Compound  Case  Functional  Remark  Bond distance R(N–C) [Å]  Bond distance R(N–Hf) [Å]  N(adsorbate)-Si(surface) bond distance [Å]  z − z(top heavy atom of the adsorbate-free surface) [Å]
clean NiSi(010) surface (indexed in Pnma with b as the shortest axis)  N atom (bonded to 2 C and Hf, and to Si of the surface) of intact adsorbed HfCp(NMe2)3, coverage 0.44 per nm²  r2SCAN+rVV10  the thin slab distorts; the surface is metastable, as it has a lower form  1.48  2.26  1.92  2.0